First-principles data

Calculations on a La<sub>Al</sub> center in alpha-aluminum(III) oxide in R-3c, No. 167 (charge +1, spin 1/2, about C1 symmetry, nucleus: Al with 6 O at 1.78 to 2.05 Å, 2.01 Å from the atom with the most spin) with DD-PBE0 on HSE06 geometries yield a quadrupole coupling constant C<sub>Q</sub>(²⁷Al) of 5.91 MHz and a net spin within the atom's Voronoi cell of -0.008 electrons.
With PBEsol on HSE06 geometries, we obtain for C on N's site next to a vacancy of Al in wurtzite AlN in P63mc (charge -1, spin 1/2, about Cs symmetry, nucleus: Al with 4 N at 1.80 to 1.91 Å, 3.79 Å from the atom with the most spin, mean of 2 alike) (remark: this charge is never the stable one) a quadrupole coupling constant C<sub>Q</sub>(²⁷Al) of -7.62 MHz and a net spin within the atom's Voronoi cell of 0.000 electrons.